Calculated properties

Sr2CrN3 in P-1, #2, (001) surface, 18.1 Å thick film | TASK | ionization potential 2.72 eV